Calculated properties

RhPdZnGa (P4mm); r2SCAN+rVV10; V/N: 14 Å³ per atom
Ag2SiSeTe2 (Cmc21), (010) surface, 11.1 Å film; r2SCAN meta-GGA; E$_{vac}$ − E$_{VBM}$: 5.3 eV
KInW$_{2}$O$_{8}$ (P$\bar{3}$m1), neutral O vacancy defect (VO) (3-fold site), 36-atom cell, from the pure elements; HSE06 hybrid DFT (remark: doubtful: it includes the strain energy of another functional's geometry); E$_{f}$: 4.5 eV
Hg$_{2}$Zn$_{5}$S$_{6}$Te (R3m), neutral S vacancy defect (VS) (site 5 of 6), 42-atom cell, from the pure elements; r2SCAN+D3(BJ) (remark: doubtful: it includes the strain energy of another functional's geometry); E$_{f}$: 4.4 eV